Calculated properties

crystal; space group; case; method; remark; result; measured
tetragonal AlGa2P2N; No. 119; -; PBEsol; without LO-TO splitting; highest-frequency Γ mode without LO–TO splitting 513 cm-1; -
trigonal AlCaSiH; No. 156; -; PBEsol; -; volume 16.7 Å^3/atom; -
famatinite Cu3SbS4; I-42m; -; vdW-DF2; -; DOS within ~0.2 eV of EF 0.520 states/eV per atom; -
PbBrCl; P4/nmm; -; LDA; -; hole conductivity effective mass (directional harmonic mean) 0.679 m0; -
CuAl3; I4/mmm; -; r2SCAN; -; "phonon-limited basal-plane resistivity at 300 K 4.224 μΩ·cm; 300 K lattice-scattering resistivity along c 4.872 μΩ·cm; dimensionless electron–phonon coupling λel-ph 0.416; electronic mean free path at T = 300 K 14.54 nm"; -
LiF (lithium fluoride); -; -; PBEsol; -; "unit-cell parameter a 4.006 Å; ρ 2.680 g cm⁻³; average distance from each atom to its closest neighbor 2.003 Å; average distance between Li and its 6 nearest neighbours 2.003 Å"; a = 4.02 Å, density 2.635 g/cm³ (298 K)
rhombohedral GaBP2; No. 160; +3% uniaxial strain along [11-20]; PBEsol; -; "transverse sound velocity vt of the polycrystalline aggregate 4.566 km s⁻¹; Debye temperature from elastic wave velocities 596.7 K"; -
tetragonal TlPd3 intermetallic; No. 139; on the lattice of NbPd3; PBE; -; "DOS within ~0.2 eV of EF 0.520 states/eV per atom; average Fermi velocity 5.819 10⁵ m/s"; -
HfWSi; P3m1; -; PBEsol; -; "elastic stiffness c13 147.7 GPa; elastic stiffness c33 257.2 GPa; elastic stiffness c44 87.46 GPa; direction-averaged Drude plasma frequency 3.514 eV; basal-plane Drude plasma energy ħω_p 3.767 eV; ωp ∥ c 2.943 eV"; -
NaCl-type NaI; -; at 1 GPa; LDA; -; hole conductivity effective mass (directional harmonic mean) 0.673 m0; -
cubic Pt2La intermetallic; No. 227; on the lattice of Mg2La; r2SCAN; -; computed band gap 0.00 eV; -
rock salt RbH; No. 225; -; PBEsol; -; "ν_VRH 0.206; polycrystalline longitudinal elastic wave velocity vl 2.993 km s⁻¹; transverse sound velocity vt of the polycrystalline aggregate 1.821 km s⁻¹; Debye temperature from elastic wave velocities 202.1 K"; -
wurtzite CdSe; P63mc; -1% biaxial strain in the (0001) plane; PBEsol; -; electron effective mass 0.05 m0; unstrained CdSe (P63mc): electron mass 0.13 m_e (mean value)
α-Ti; -; -2.4% biaxial strain in the (0001) plane; r2SCAN; without LO-TO splitting; highest-frequency Γ mode without LO–TO splitting 191 cm-1; -
tetragonal AlCo2Ag intermetallic; No. 123; -; PBEsol; without LO-TO splitting; highest-frequency Γ mode without LO–TO splitting 305 cm-1; -
hexagonal TaB2; -; -; PET-OMAD-S (machine-learned potential); without LO-TO splitting; highest-frequency Γ mode without LO–TO splitting 777 cm-1; -
tetragonal AgSn intermetallic; No. 141; -; PET-OMAD-S (machine-learned potential); without LO-TO splitting; highest-frequency Γ mode without LO–TO splitting 133 cm-1; -
trigonal RbNa5 intermetallic; No. 164; -; MACE-MPA-0 (machine-learned potential); -; volume 45.2 Å^3/atom; -
CaCu5-type Cu5La; No. 191; -; PET-OMat-S (machine-learned potential); -; volume 15.9 Å^3/atom; -
tetragonal NbSiAs; No. 129; +1% biaxial strain in the (001) plane; PBEsol; -; "E_strained − E_unstrained 3.589 meV/atom; direction-averaged in-plane stress σip (positive for tension) 3.408 GPa"; -
C15 W2Zr; -; -0.5% biaxial strain in the (110) plane; PBE; -; DOS within ~0.2 eV of EF 0.459 states/eV per atom; -
tetragonal ordered Ge0.25Si0.75; No. 115; -; PBEsol; -; "frequency of the lowest Γ-point optical mode (negative values denote imaginary frequencies) 113.6 cm-1; isotropic average of the lattice thermal conductivity tensor at 300 K 67.17 W m-1 K-1; lattice thermal conductivity perpendicular to the c axis at 300 K 71.94 W m-1 K-1; c-axis κ_lat at 300 K 57.62 W m-1 K-1; mean κ_lat of the monoisotopic crystal at T = 300 K 74.25 W m-1 K-1"; Ge0.25Si0.75 (alloy, amorphous): thermal conductivity 0.76 W/(m K) (298 K, sputtered film, out-of-plane), thermal conductivity 0.76 W/(m K) (298 K, cross-plane, sputtered film)
HfTiN; Pmn21; -; PBE; -; computed band gap 0.00 eV; -
InScN2; P-4m2; -; PET-OMat-S (machine-learned potential); -; "elastic stiffness c44 57.18 GPa; ν_VRH 0.338; polycrystalline longitudinal elastic wave velocity vl 6.062 km s⁻¹; transverse sound velocity vt of the polycrystalline aggregate 3.000 km s⁻¹; Debye temperature from elastic wave velocities 403.1 K"; -